formula	case	method	remark	VBM of the upper half of the slab vs. vacuum [eV]	E_LUMO − E_vac for the upper half of the slab [eV]
Ge(100)-(2×1), with one Cl on each dimer atom, after adsorbing 3.1 O per nm²	1.28 nm² cell	HSE06//r2SCAN+rVV10	a rebuilt layer, which a real surface needn't reach; r2SCAN+rVV10 missed its lab check on level shifts	-6.65	-4.93